Compound & Space group & Theory & Magnetic moment [μB/atom] \\
\hline
Ni3Pt2Ag & Cm & GGA-PBEsol & 0.4 \\